Simulation summary

We ran PBEsol+DMFT on a neutral V_{Mo} center in AlMn2Mo (space group Fm-3m) (calculated in a cell of 32 atoms) and found that its maximum long-time d-shell magnetic moment in the paramagnetic phase is 2.830 μB and its maximum instantaneous local moment of a d shell is 3.200 μB.